| Crystal | Case | Theory | Remark | Activation energy for 3D migration [eV] |
|---|---|---|---|---|
| zinc-blende ZnSe | diffusion of interstitial phosphorus, 1+ charge state | RPA+ on r2SCAN's orbitals | r2SCAN's gap at that k-point is only 0.15 eV in one structure, and the RPA is unsure at small gaps; this method missed its lab check | 0.84 |